DFT results

compound; symmetry; system; theory; remark; result
Ga; R-3m; -; DFT-r2SCAN; -; electronic density of states near the Fermi level (within about 0.4 eV) 0.230 states/eV per atom
La4BiS7; P-4m2; -; r²SCAN+SOC; -; electronic density of states near the Fermi level (within about 0.4 eV) 0.221 states/eV per atom
Fe2Si; P4/mmm; spins alternating (110) planes; r²SCAN-L; -; "electronic density of states near the Fermi level (within about 0.4 eV) 0.613 states/eV per atom; maximum spin magnetic moment on a single atom 2.666 μB"
ZrSnPt3Se10; #156; +0.8% biaxial strain in the (0001) plane; rVV10; -; "electronic density of states near the Fermi level (within about 0.4 eV) 0.237 states/eV per atom; energy difference ΔE with respect to the unstrained lattice 1.309 meV/atom; ⟨σ∥⟩ (tension positive) 1.097 GPa"
Ba3Au2Zn2P4; P-3m1; -3% biaxial strain in the (0001) plane, other dimensions held; DFT-PBEsol; -; "electronic density of states near the Fermi level (within about 0.4 eV) 0.218 states/eV per atom; ⟨σ∥⟩ (tension positive) -5.634 GPa"
Fe7SnAl4; #164; -; DFT-PBEsol; -; "electronic density of states near the Fermi level (within about 0.4 eV) 0.808 states/eV per atom; electron spin polarization in an energy window around EF -15.29 %; shear modulus (VRH average) 71.88 GPa; VRH Young's modulus 184.9 GPa; elastic tensor component C11 294.3 GPa; elastic tensor component C12 92.43 GPa"
Ge2Se3; #62; on the lattice of Ge2S3; rev-vdW-DF2; -; electronic density of states near the Fermi level (within about 0.4 eV) 0.271 states/eV per atom
CoNi2Al8; #2; on the lattice of CoNi2Sn8; BEEF-vdW; -; electronic density of states near the Fermi level (within about 0.4 eV) 0.661 states/eV per atom
RhPdIn2; #123; started as P4/mmm (form 1); vdW-DF-cx; -; electronic density of states near the Fermi level (within about 0.4 eV) 0.457 states/eV per atom
Ag9Al5Cd; #146; -; BEEF-vdW; -; electronic density of states near the Fermi level (within about 0.4 eV) 0.301 states/eV per atom
La2SbSe; Fd-3m; +2.4% biaxial strain in the (001) plane; DFT-PBEsol; -; "electronic density of states near the Fermi level (within about 0.4 eV) 0.476 states/eV per atom; energy difference ΔE with respect to the unstrained lattice 17.40 meV/atom; ⟨σ∥⟩ (tension positive) 3.620 GPa"
U2RuGa8; P4/mmm; +2.4% uniaxial strain along [001]; DFT (LDA); not the ground state; "electronic density of states near the Fermi level (within about 0.4 eV) 1.225 states/eV per atom; electron spin polarization in an energy window around EF 27.07 %; maximum spin magnetic moment on a single atom 1.108 μB"
CrTa4NbC6; #10; -; DFT-r2SCAN; -; "electronic density of states near the Fermi level (within about 0.4 eV) 0.299 states/eV per atom; electron spin polarization in an energy window around EF 2.15 %; shear modulus (VRH average) 212.2 GPa; VRH Young's modulus 517.3 GPa; maximum spin magnetic moment on a single atom 2.369 μB; isotropic Poisson ratio (VRH) 0.219"
Fe2Pt5Zn; #139; no spin; HSE12; -; electronic density of states near the Fermi level (within about 0.4 eV) 0.441 states/eV per atom
Pt2CoPdNi4Si4; #42; -; HSEsol; -; electronic density of states near the Fermi level (within about 0.4 eV) 0.237 states/eV per atom
CaVS3; #62; -; r²SCAN+rVV10; -; "electronic density of states near the Fermi level (within about 0.4 eV) 0.448 states/eV per atom; electron spin polarization in an energy window around EF 96.17 %; maximum spin magnetic moment on a single atom 1.318 μB"